[r2SCAN with spin–orbit coupling] gallium monosulfide (C2/m): valence-band spin splitting = 0.00 meV, coefficient α of the SOC-induced valence-band spin splitting = 0.00 eV Å, conduction-band spin splitting = 0.00 meV, conduction band spin splitting parameter αc = 0.00 eV Å
[r2SCAN with spin–orbit coupling] C14H17N5 (P-1): valence-band spin splitting = 0.00 meV, coefficient α of the SOC-induced valence-band spin splitting = 0.00 eV Å, conduction-band spin splitting = 0.00 meV, conduction band spin splitting parameter αc = 0.00 eV Å